DFT results

C3La2N6 (space group No. 12) by r²SCAN => E_f -0.92 eV/atom [observed: C3La2N6 (phase not stated): formation enthalpy = -229 kcal/mol (298 K)]
AgAuO2 (space group No. 14) by r²SCAN => E_f -0.22 eV/atom